Calculated properties

## ferroelectric orthorhombic HfO<sub>2</sub>, Al dopant on a Hf site paired with a F dopant on an O site (AlHf–FO), charge +1, spin 1/2, on the O site with 3 Hf at a mean 2.10 Å, about C1 symmetry, nucleus: Hf with 7 O at 2.08 to 2.24 Å, 3.6 Å from the atom with the most spin
HSE06 results
remark: a lower, rearranged state exists; the electron may be partly the host's own; the isotropic part lacks core polarization
isotropic ¹⁷⁷Hf hyperfine coupling a: -9.22 MHz
axial ¹⁷⁷Hf hyperfine coupling b (A∥ = a + 2b): 0.28 MHz